Calculated properties

- Sc at the [1-10] Σ19 (116) symmetric tilt grain boundary in bcc Mo, energetically preferred site, 0.61 nm² of boundary area per solute atom: r2SCAN meta-GGA shortest Sc-Mo distance from the solute 2.73 Å, Bader charge of the Sc solute 1.54 e, Voronoi volume of the Sc solute 20.8 Å³